Task: estimate the r2SCAN+rVV10 result for tetragonal P42/nmc Hf0.5Zr0.5O2 co-doped with La on 6.25% of cation sites and F on 3.12% of anion sites (no applied stress, one SQS realization with cell contents Hf15Zr15La2O62F2) (remark: this method missed its lab check).
Answer: energy relative to the polar o-phase (Pca2_1) 41.5 meV per formula unit

Task: estimate the r2SCAN+rVV10 result for HfO2 + 9.38 at.% Zn (cation basis), orthorhombic Pbca, antipolar, with 4.69% of O sites empty to balance the dopant charge (no applied stress, one SQS realization with cell contents Hf29Zn3O61) (remark: not checked against measurements).
Answer: energy relative to the polar o-phase (Pca2_1) -10.1 meV per formula unit

Q: What does HSE06 on r2SCAN+rVV10 geometries give for monoclinic (P21/c) Hf0.5Zr0.5O2 with La on 6.25% of the cation sites and compensating vacancies on 1.56% of the O sites (stress-free, one quasi-random Hf15Zr15La2O63 cell) (remark: not checked against measurements)?
A: The energy relative to the polar o-phase (Pca2_1) is -34.9 meV per formula unit.

Q: What does r2SCAN+rVV10 give for tetragonal (P42/nmc) HfO2 with Be on 9.38% of the cation sites and compensating vacancies on 4.69% of the O sites (stress-free, one quasi-random Hf29Be3O61 cell) (remark: this method missed its lab check; the polar phase is strongly distorted; a more distorted form of the stress-free polar phase is lower; the tetragonal cell is distorted, and is tetragonal only on average)?
A: The energy relative to the polar o-phase (Pca2_1) is -79.5 meV per formula unit.

Task: estimate the PBEsol result for ZrO2 + 6.25 at.% Ni (cation basis), orthorhombic Pbca, antipolar, with 3.12% of O sites empty to balance the dopant charge (no applied stress, one SQS realization with cell contents Zr30Ni2O62) (remark: not checked against measurements).
Answer: energy relative to the polar o-phase (Pca2_1) -4.5 meV per formula unit

Task: estimate the r²SCAN result for antipolar orthorhombic (Pbca) HfO2 with B on 12.5% of the cation sites and compensating vacancies on 3.12% of the O sites (stress-free, one quasi-random Hf28B4O62 cell) (remark: not checked against measurements).
Answer: energy relative to the polar o-phase (Pca2_1) -10.8 meV per formula unit

Task: estimate the r²SCAN result for antipolar orthorhombic (Pbca) HfO2 with Y on 3.12% of the cation sites and F on 1.56% of the anion sites (stress-free, one quasi-random Hf31YO63F cell) (remark: not checked against measurements).
Answer: energy relative to the polar o-phase (Pca2_1) -14.4 meV per formula unit

Q: What does r2SCAN+rVV10 give for monoclinic (P21/c) Hf0.5Zr0.5O2 with V on 6.25% of cation sites and N on 3.12% of anion sites (no applied stress, one SQS realization with cell contents Hf15Zr15V2O62N2) (remark: not checked against measurements)?
A: The energy relative to the polar o-phase (Pca2_1) is -41.8 meV per formula unit.

Task: estimate the LDA result for ZrO2 + 12.5 at.% Dy (cation basis), orthorhombic Pbca, antipolar, with 3.12% of O sites empty to balance the dopant charge (no applied stress, one SQS realization with cell contents Zr28Dy4O62) (remark: not checked against measurements; a more distorted form of the stress-free polar phase is lower).
Answer: energy relative to the polar o-phase (Pca2_1) -19.8 meV per formula unit

Q: What does HSE06 on r2SCAN+rVV10 geometries give for non-polar orthorhombic (Pbcn) HfO2 with Sr on 6.25% of the cation sites and compensating vacancies on 3.12% of the O sites, with the dopants filling adjacent cation planes in turn, normal to the polar phase's b axis (fully relaxed Hf30Sr2O62 supercell) (remark: not checked against measurements)?
A: The energy relative to the polar o-phase (Pca2_1) is 48.7 meV per formula unit.

Task: estimate the r²SCAN result for Hf0.5Zr0.5O2 + 18.8 at.% Sc (cation basis), orthorhombic Pbca, antipolar, with 4.69% of O sites empty to balance the dopant charge (no applied stress, one SQS realization with cell contents Hf13Zr13Sc6O61) (remark: not checked against measurements; the polar phase is strongly distorted; a more distorted form of the stress-free polar phase is lower).
Answer: energy relative to the polar o-phase (Pca2_1) -7.3 meV per formula unit

Task: estimate the r²SCAN result for Ga-doped m-Hf0.5Zr0.5O2 (P21/c), 12.5 cat% Ga, with 3.12% compensating O vacancies (no applied stress, one SQS realization with cell contents Hf14Zr14Ga4O62) (remark: not checked against measurements).
Answer: energy relative to the polar o-phase (Pca2_1) -49.6 meV per formula unit

Q: What does LDA give for tetragonal (P42/nmc) Hf0.5Zr0.5O2 with Y on 6.25% of the cation sites and Ta on 6.25% of the cation sites (stress-free, one quasi-random Hf14Zr14Y2Ta2O64 cell) (remark: the same calculation in r2SCAN+rVV10 missed its lab check)?
A: The energy relative to the polar o-phase (Pca2_1) is 25.1 meV per formula unit.

Task: estimate the r²SCAN result for Al-doped m-ZrO2 (P21/c), 12.5 cat% Al, with 3.12% compensating O vacancies (no applied stress, one SQS realization with cell contents Zr28Al4O62) (remark: not checked against measurements; the polar phase is strongly distorted).
Answer: energy relative to the polar o-phase (Pca2_1) -23.7 meV per formula unit

Task: estimate the r²SCAN result for ZrO2:Si (6.25 cat%) in the monoclinic P21/c phase (no applied stress, one SQS realization with cell contents Zr30Si2O64) (remark: not checked against measurements).
Answer: energy relative to the polar o-phase (Pca2_1) -43.4 meV per formula unit

Task: estimate the HSE06 on r2SCAN+rVV10 geometries result for HfO2 + 9.38 at.% Cd (cation basis), orthorhombic Pbca, antipolar, with 4.69% of O sites empty to balance the dopant charge (no applied stress, one SQS realization with cell contents Hf29Cd3O61) (remark: not checked against measurements).
Answer: energy relative to the polar o-phase (Pca2_1) -7.6 meV per formula unit

Q: What does r²SCAN give for the antipolar Pbca phase of Hf0.5Zr0.5O2 with Y and Ta substituted on 3.12% and 3.12% of the cation sites, respectively (no applied stress, one SQS realization with cell contents Hf15Zr15YTaO64) (remark: not checked against measurements)?
A: The energy relative to the polar o-phase (Pca2_1) is -13.0 meV per formula unit.

Task: estimate the LDA result for neodymium-doped tetragonal HfO2 (space group P42/nmc) with Nd on 18.8% of its cation sites and compensating vacancies on 4.69% of its O sites (no applied stress, one SQS realization with cell contents Hf26Nd6O61) (remark: the same calculation in r2SCAN+rVV10 missed its lab check; the polar phase is strongly distorted; the tetragonal cell is distorted, and is tetragonal only on average; nearer to cubic than to tetragonal).
Answer: energy relative to the polar o-phase (Pca2_1) -81.9 meV per formula unit

Task: estimate the HSE06 on r2SCAN+rVV10 geometries result for cobalt-doped tetragonal ZrO2 (space group P42/nmc) with Co on 3.12% of its cation sites and compensating vacancies on 1.56% of its O sites (no applied stress, one SQS realization with cell contents Zr31CoO63) (remark: the same calculation in r2SCAN+rVV10 missed its lab check).
Answer: energy relative to the polar o-phase (Pca2_1) 20.9 meV per formula unit

Task: estimate the LDA result for tetragonal (P42/nmc) Hf0.5Zr0.5O2 with Ga on 3.12% of the cation sites and F on 1.56% of the anion sites (stress-free, one quasi-random Zr16Hf15GaO63F cell) (remark: the same calculation in r2SCAN+rVV10 missed its lab check).
Answer: energy relative to the polar o-phase (Pca2_1) 27.0 meV per formula unit

Task: estimate the HSE06 on r2SCAN+rVV10 geometries result for ZrO2 + 6.25 at.% Co (cation basis), orthorhombic Pbca, antipolar, with 3.12% of O sites empty to balance the dopant charge (no applied stress, one SQS realization with cell contents Zr30Co2O62) (remark: not checked against measurements).
Answer: energy relative to the polar o-phase (Pca2_1) -3.8 meV per formula unit

Q: What does HSE06 on r2SCAN+rVV10 geometries give for beryllium-doped tetragonal HfO2 (space group P42/nmc) with Be on 3.12% of its cation sites and compensating vacancies on 1.56% of its O sites (no applied stress, one SQS realization with cell contents Hf31BeO63) (remark: the same calculation in r2SCAN+rVV10 missed its lab check; the tetragonal cell is distorted, and is tetragonal only on average)?
A: The energy relative to the polar o-phase (Pca2_1) is 31.4 meV per formula unit.

Task: estimate the HSE06 on r2SCAN+rVV10 geometries result for (Al,Nb)-codoped Hf0.5Zr0.5O2 in the non-polar Pbcn phase, with Al on 12.5% and Nb on 12.5% of cation sites (no applied stress, one SQS realization with cell contents Hf12Zr12Al4Nb4O64) (remark: not checked against measurements).
Answer: energy relative to the polar o-phase (Pca2_1) -31.5 meV per formula unit

Task: estimate the r2SCAN+rVV10 result for monoclinic ZrO2 (P21/c), 6.25% Ge on cation sites, with adjacent dopant planes stacked along the polar phase's c axis (fully relaxed Zr30Ge2O64 supercell) (remark: not checked against measurements).
Answer: energy relative to the polar o-phase (Pca2_1) -29.0 meV per formula unit

Q: What does r²SCAN give for antipolar orthorhombic (Pbca) ZrO2 with Si on 12.5% of the cation sites, with the dopants filling adjacent cation planes in turn, normal to the polar phase's a axis (stress-free, Zr28Si4O64 cell) (remark: not checked against measurements)?
A: The energy relative to the polar o-phase (Pca2_1) is 49.3 meV per formula unit.

Q: What does HSE06 on r2SCAN+rVV10 geometries give for Er-doped m-ZrO2 (P21/c), 18.8 cat% Er, with 4.69% compensating O vacancies (no applied stress, one SQS realization with cell contents Zr26Er6O61) (remark: not checked against measurements; the polar phase is strongly distorted; a more distorted form of the stress-free polar phase is lower)?
A: The energy relative to the polar o-phase (Pca2_1) is -37.6 meV per formula unit.

Q: What does r2SCAN+rVV10 give for Hf0.5Zr0.5O2 + 3.12 at.% Mg (cation basis), orthorhombic Pbca, antipolar, with 1.56% of O sites empty to balance the dopant charge (no applied stress, one SQS realization with cell contents Zr16Hf15MgO63) (remark: not checked against measurements)?
A: The energy relative to the polar o-phase (Pca2_1) is -13.4 meV per formula unit.

Q: What does PBEsol give for Pb-doped m-HfO2 (P21/c), 3.12 cat% Pb, with 1.56% compensating O vacancies (no applied stress, one SQS realization with cell contents Hf31PbO63) (remark: not checked against measurements)?
A: The energy relative to the polar o-phase (Pca2_1) is -45.2 meV per formula unit.

Task: estimate the r²SCAN result for non-polar orthorhombic (Pbcn) HfO2 with Y on 3.12% of the cation sites and Ta on 3.12% of the cation sites (stress-free, one quasi-random Hf30YTaO64 cell) (remark: not checked against measurements).
Answer: energy relative to the polar o-phase (Pca2_1) 17.3 meV per formula unit

Q: What does HSE06 on r2SCAN+rVV10 geometries give for tetragonal ZrO2 in P42/nmc with Mo at 6.25% of the cation sites and cation vacancies at 3.12% of the cation sites for charge neutrality (no applied stress, one SQS realization with cell contents Zr29Mo2O64) (remark: the same calculation in r2SCAN+rVV10 missed its lab check)?
A: The energy relative to the polar o-phase (Pca2_1) is -7.5 meV per formula unit.

Task: estimate the HSE06 on r2SCAN+rVV10 geometries result for (Al,Ta)-codoped Hf0.5Zr0.5O2 in the non-polar Pbcn phase, with Al on 3.12% and Ta on 3.12% of cation sites (no applied stress, one SQS realization with cell contents Hf15Zr15AlTaO64) (remark: not checked against measurements).
Answer: energy relative to the polar o-phase (Pca2_1) -0.9 meV per formula unit

Q: What does PBEsol give for antipolar orthorhombic (Pbca) HfO2 with Y on 6.25% of the cation sites and compensating vacancies on 1.56% of the O sites, with the dopants filling adjacent cation planes in turn, normal to the polar phase's b axis (stress-free, Hf30Y2O63 cell) (remark: not checked against measurements)?
A: The energy relative to the polar o-phase (Pca2_1) is -14.0 meV per formula unit.